DFT results

crystal; space group; method; result
trigonal BaGeTeO6; P312, no. 149; r²SCAN; "average on-site force constant of Ba 91 N/m; average on-site force constant of Ge 424 N/m; average on-site force constant of Te 765 N/m; average on-site force constant of O 245 N/m"
RbCr5Se8; C2/m; r²SCAN; "average on-site force constant of Rb 20 N/m; average on-site force constant of Cr 157 N/m; average on-site force constant of Se 121 N/m"
monoclinic Zn3(AsO4)2; P2_1/c, no. 14; r²SCAN; "average on-site force constant of Zn 157 N/m; average on-site force constant of As 769 N/m; average on-site force constant of O 267 N/m"
IrTe6Cl3; R-3c; r²SCAN+rVV10; "average on-site force constant of Ir 266 N/m; average on-site force constant of Te 130 N/m; average on-site force constant of Cl 36 N/m"
monoclinic Ca2InSbO6; P2_1/c, no. 14; r²SCAN; "average on-site force constant of Ca 127 N/m; average on-site force constant of In 275 N/m; average on-site force constant of Sb 587 N/m; average on-site force constant of O 195 N/m"
Rb4ThO4; C2/m; r²SCAN; "average on-site force constant of Rb 50 N/m; average on-site force constant of Th 279 N/m; average on-site force constant of O 89 N/m"
SrGeRuO5; C2/c; r²SCAN; "average on-site force constant of Sr 121 N/m; average on-site force constant of Ge 547 N/m; average on-site force constant of Ru 498 N/m; average on-site force constant of O 237 N/m"
monoclinic Cs2KBP2; C2/m, no. 12; r²SCAN+rVV10; "average on-site force constant of Cs 24 N/m; average on-site force constant of K 34 N/m; average on-site force constant of B 285 N/m; average on-site force constant of P 163 N/m"
CuPt-ordered GaAs0.5P0.5; -; r²SCAN; "average on-site force constant of Ga 162 N/m; average on-site force constant of As 196 N/m; average on-site force constant of P 189 N/m"
monoclinic Cu2HgSiSe3S; Cm, no. 8; r²SCAN; "average on-site force constant of Cu 59 N/m; average on-site force constant of Hg 64 N/m; average on-site force constant of Si 228 N/m; average on-site force constant of Se 140 N/m; average on-site force constant of S 152 N/m"
monoclinic BaSF; C2/m, no. 12; r²SCAN; "average on-site force constant of Ba 95 N/m; average on-site force constant of S 111 N/m; average on-site force constant of F 58 N/m"
monoclinic Sr2SiTe2Se2; P2_1/m, no. 11; r²SCAN+rVV10; "average on-site force constant of Sr 53 N/m; average on-site force constant of Si 221 N/m; average on-site force constant of Te 80 N/m; average on-site force constant of Se 117 N/m"
tetragonal LaScSb; I4/mmm, no. 139; r²SCAN+rVV10; "average on-site force constant of La 85 N/m; average on-site force constant of Sc 80 N/m; average on-site force constant of Sb 100 N/m"
triclinic NaMg2(SO3)2(OH)·H2O; P-1, no. 2; r²SCAN+rVV10; "average on-site force constant of Na 41 N/m; average on-site force constant of Mg 172 N/m; average on-site force constant of H 265 N/m; average on-site force constant of S 735 N/m; average on-site force constant of O 344 N/m"
spinel Co2MnS4; -; r²SCAN; "average on-site force constant of Co 246 N/m; average on-site force constant of Mn 135 N/m; average on-site force constant of S 176 N/m"
triclinic S4I2O15; P1, no. 1; r²SCAN+rVV10; "average on-site force constant of S 1184 N/m; average on-site force constant of I 243 N/m; average on-site force constant of O 359 N/m"